## α-PbO2-type TiO2, (001) slab, film thickness 7.3 Å
PBEsol results
E_vac − E_CBM: 4.5 eV
observed: TiO2 (phase not stated): electron affinity = 4 eV

## orthorhombic NbTiGe2 [Cmmm, no. 65], (010) slab, film thickness 4.8 Å
PBE results
calculated energy band gap: 0.0 eV